First-principles data

r2SCAN+rVV10 predicts that NH2 adsorbed on hydroxylated monoclinic ZrO2(-111) with 4.5 × 10¹⁴ bridging OH per cm² (intact molecule, surface coverage 0.75 nm^-2) (remark: not checked against measurements) has an adsorption energy (negative if bound) of -1.07 eV.